DFT results

Calculations on a neutral N vacancy (site 2 of 3) in Zr3Nb2MoN6 (space group P-6m2) (48-atom cell, from the pure elements) with MACE-MPA-0 (machine-learned potential) yield a ΔE_f of 2.11 eV.